Calculated properties

r²SCAN+rVV10 run on tetragonal Rb2ZrBr4Cl2 (space group I4/mmm) finished: electron DOS mass mde = 4.1 m0, effective density of states in the conduction band at room temperature = 2.1e+20 cm^-3, energy separation to the next conduction band = 0.08 eV, effective hole mass = 1.2 m0, DOS effective mass m*_DOS (holes) = 2.5 m0, effective DOS Nv (T = 300 K) = 1e+20 cm^-3
r2SCAN run on tetragonal MnNi5Te (space group P4/mmm) finished: average Bader charge of Mn = 0.71 e, average Bader charge of Ni = -0.13 e, average Bader charge of Te = -0.07 e
r2SCAN run on orthorhombic SrNi6Sn6 (space group Immm) finished: Im ε_inter at ħω = 3 eV = 17, Im ε_inter at ħω = 5 eV = 11
r2SCAN run on orthorhombic La4InGe3 (space group Pmm2) finished: degree of spin polarisation at the Fermi energy = 6 %
r2SCAN run on orthorhombic Fe5IrPt4 (space group Pmmm) finished: occupation n_3d per Fe atom = 6.5, occupied Fe 3d band centre relative to EF = -3.86 eV, occupation n_5d per Ir atom = 8.1, occupied Ir 5d band centre relative to EF = -3.42 eV, occupation n_5d per Pt atom = 9.0, occupied Pt 5d band centre relative to EF = -4.17 eV
r2SCAN run on hexagonal Gd3Pt2In3 (space group P-62m), recoil-free γ-ray resonance absorption by gadolinium-155 finished: Gd isomer shift relative to the SmPd3 source = 0.35 mm/s, Gd Mössbauer quadrupole coupling constant e²qQ = 5.18 mm/s, electric field gradient Vzz at Gd = 11.8 ×10²¹ V/m², EFG asymmetry (Gd) = 0.14
r²SCAN shifted to the HSE06 gap run on monoclinic Li2Mn3PuS6 (space group C2/m) finished: computed energy difference ΔE (absorption onset minus band gap) = 0.10 eV, direct-transition absorption onset at α = 10 × 10⁴ cm⁻¹ = 1.51 eV, absorption coefficient at 589 nm from direct transitions = 39 per μm, theoretical maximum power conversion efficiency of a 0.5 μm thick solar cell from direct absorption = 29.7 %
r²SCAN+rVV10 shifted to the HSE06 gap run on monoclinic BaGeS3 (space group P21/c) finished: refractive index at 41° from [001] at a wavelength of 589 nm = 2.41, n (λ = 589 nm, E at 32° to a) = 2.56, RI at 589 nm (along b) = 2.60
HSE06 run on tetragonal CaMg3SiN4 (space group I41/a) finished: computed minimum direct energy gap = 3.90 eV, computed band gap with SOC = 3.70 eV
r2SCAN run on orthorhombic ScRh6In5 (space group Cmmm) finished: Rh–In nearest-neighbor distance = 2.76 Å, Sc–Rh nearest-neighbor distance = 2.78 Å
HSE06 run on monoclinic Co2Ge3O8 (space group C2/m) finished: highest Co on-site moment magnitude within atom-centered spheres = 2.57 μB
r2SCAN run on monoclinic Ca6Cu2Si7 (space group C2/m) finished: average Bader charge of Ca = 1.35 e, average Bader charge of Cu = -0.42 e, average Bader charge of Si = -1.03 e